Simulation summary

## wurtzite Al<sub>0.67</sub>Sc<sub>0.33</sub>N(0001) thin-film capacitor with its top and bottom Mo(110) electrodes shorted together, 8 cation planes thick, ordered alloy with zigzag chains of the rarer cation, bcc Mo strained to fit the film, abrupt single-domain model, with Al in place of all the outermost cations at its top interface, polarized away from the top interface
LDA on r²SCAN+rVV10 geometries results
remark: not checked against measurements
out-of-plane electric field E<sub>z</sub> inside the film (negative if antiparallel to P): 2.6 MV/cm

## a shorted capacitor of polar (Pca21) Hf0.5Zr0.5O2 (001) between Ti-ended TiN(111) electrodes, 8 cation planes thick, ordered alloy, rock-salt TiN strained to fit the film, abrupt single-domain model, polarization counted from cubic fluorite, with 1/6 O removed for each outermost cation at its top interface, polarized away from the top interface
r²SCAN+rVV10 results
remark: not checked against measurements; the film became distorted at an interface
out-of-plane electric field E<sub>z</sub> inside the film (negative if antiparallel to P): -3.0 MV/cm